Simulation summary

Pb$_{4}$ZnS$_{2}$Te$_{3}$ (Cm) by DFT (PBE) -> cell volume per atom 32.8 Å^3/atom